DFT results

| Crystal | Space group | System | Method | Remark | Top optical phonon [cm⁻¹] |
|---|---|---|---|---|---|
| monoclinic HgZn2CoMg2 | C2/m | lattice fixed to that of Mg2CoZn2Cu | PET-OMat-S (machine-learned potential) | without LO-TO splitting | 353 |